Simulation summary

compound  symmetry  method  lowest optical phonon frequency at Γ (imaginary shown as negative) [cm-1]
TiCd2  P63/mmc  SevenNet-0 (machine-learned potential)  13.86